First-principles data

* 4H-silicon carbide, Ir_Si center, 4H polytype, charge -2, spin 3/2, on the hexagonal site of Si, about C3v symmetry, nucleus: Ir with 4 C at 2.06 to 2.08 Å, part of the defect and with the most spin: HSE06 hybrid DFT (remark: transition-metal guests' couplings missed their lab check; much of the isotropic part may be the PAW potential's error; the PAW potential made test molecules' isotropic parts too large; the orbital term is left out, and may be large; the isotropic part lacks core polarization; in a test radical the isotropic part was over 25% off the all-electron value) principal ¹⁹³Ir hyperfine value (smallest in size) -27.8 MHz, principal ¹⁹³Ir hyperfine value (middle in size) -27.8 MHz, principal ¹⁹³Ir hyperfine value (largest in size) -30.2 MHz